Calculated properties

Crystal & Functional & Remark & log10(k∞,max/s⁻¹) at 200 °C & log10(k∞,max/s⁻¹) at 300 °C & log10(k∞,max/s⁻¹) at 400 °C \\
\hline
the gas-phase reaction Mo(PF3)5 → Mo(PF3)4 + PF3 & a collision-limit estimate on CCSD(T)//PBE0-D3(BJ) & not checked against measurements & 0.9 & 4.1 & 6.3 \\
gas-phase reaction AlMeCl2(OH2) → AlMeCl2 + H2O & a collision-limit estimate on PBE0-D3(BJ) & not checked against measurements & 6.9 & 8.7 & 9.9 \\